Calculated properties

| Formula | Space group | Case | Theory | Remark | Result |
|---|---|---|---|---|---|
| trigonal BiBrSe | P3m1 | ultrathin sheet, 1 layer thick | LDA | - | CBM effective mass 0.19 m_0 |
| hexagonal AlFe6GaSi4 | P6/mmm | - | optPBE-vdW | - | density of states N(E) averaged over approximately EF ± 0.4 eV 0.641 states/eV per atom; spin polarization near the Fermi level -55.03 %; maximum spin magnetic moment on a single atom 1.435 μB |
| tetragonal CuF3Rb | I4/mcm | (100) surface plane, 11.8 Å thick | HSE06 | doubtful: it includes the strain energy of another functional's geometry | surface energy γ 0.22 J m-2 |
| Na3LuAs2 | C2/m | - | PBEsol | - | compression modulus 42 GPa |
| CaY3 | - | (0001) film, about 11 Å thick ({0001} on the underlying hexagonal axes), with Sr for the outermost Ca | SG4 | - | calculated Eg 0.00 eV |
| monoclinic Ca6GaZn5 | C2/m | Cd_Zn defect (site 2 of 3), 1 out of 15 | HSE06 | - | density of states N(E) averaged over approximately EF ± 0.4 eV 0.503 states/eV per atom |
| orthorhombic CaMo2O4 | Imma | Cr_Mo defect, 1 out of 8 | rev-vdW-DF2 | doubtful: it includes the strain energy of another functional's geometry | energy of substitution -1.16 eV |
| hexagonal S2TeZn3 | P6_3mc | Sb_Te defect, 1 out of 6 | PBEsol | - | calculated electronic gap between occupied and empty levels 0.000 eV |